Simulation summary

We ran PBEsol on a 2D sheet of ordered CrI<sub>2.5</sub>Br<sub>0.5</sub> (remark: doubtful) and found that its ionization energy is 5.63 eV.